Task: estimate the OFR2 result for ThCr2Si2-type As2Rh2Sr.
Answer: density of states within about 0.2 eV of the Fermi level 0.689 states/eV per atom

Task: estimate the optB88-vdW result for Ba2S4V (#11).
Answer: density of states within about 0.4 eV of the Fermi level 0.395 states/eV per atom, spin polarisation near the Fermi level 95.88 % and largest spin moment on one atom 0.966 μB

Q: What does r2SCAN+SOC give for Ge substituting for Si (next to 3 Co, 4 Hf, 1 Nb and 1 Si) in HfNbCoSi2 (C2/m) (1 in 12) (remark: doubtful: it includes the strain energy of another functional's geometry)?
A: The substitution energy is 0.77 eV.

Task: estimate the r²SCAN result for a neutral Mg-on-In antisite defect (Mg(In)) (site 4 of 5) in In12MgSn3 (#123) (32 atoms/cell).
Answer: density of states within about 0.4 eV of the Fermi level 0.422 states/eV per atom

Q: What does r²SCAN give for C-site N (N(C)) in CMo2Si2Sr (#123) (1 out of 4)?
A: The lattice constant a is 4.202 Å, the lattice constant c is 5.591 Å, the mean distance from the doped site to its 4 nearest neighbours is 2.096 Å and the change in volume per atom is -0.556 %.

Q: What does r²SCAN give for a neutral Y-on-Rh antisite defect (Y(Rh)) (site 2 of 3) in Bi8Rh3Y4 (#115) (30 atoms/cell)?
A: The density of states within about 0.4 eV of the Fermi level is 0.596 states/eV per atom.

Task: estimate the HSEsol result for Al-site Se (Se(Al)) in magnesium aluminate (#141) (1 out of 8).
Answer: calculated widest gap near the Fermi level 1.985 eV, calculated gap between filled and empty levels 1.985 eV, net spin moment of the cell 1 μB and largest spin moment on one atom 0.450 μB

Q: What does HSE give for KRbSiZn (#38)?
A: The electron effective mass is 0.76 m_e.

Task: estimate the r2SCAN+SOC result for the (11-20) CuPY surface (#187) (film thickness 7.8 Å).
Answer: work function 3.85 eV

Task: estimate the DD-r2SCANH result for a neutral O self-interstitial (O(i)) in Au2Ba5O8 (#139) (30 atoms/cell) (remark: doubtful: the moment doesn't fit the electron count, so bands are partly filled on this k-mesh).
Answer: calculated widest gap near the Fermi level 1.893 eV, calculated gap between filled and empty levels 0.000 eV, net spin moment of the cell 1.5 μB and largest spin moment on one atom 0.752 μB

Task: estimate the r²SCAN result for the (100) B3W2 surface (#44) (film thickness 4.5 Å).
Answer: mean distance to the nearest neighbour 1.929 Å, distance between the film's outermost nuclei 3.057 Å and shortest distance between two atoms 1.692 Å

Task: estimate the DFT-LDA result for CNb2P MAX phase.
Answer: density of states within about 0.4 eV of the Fermi level 0.348 states/eV per atom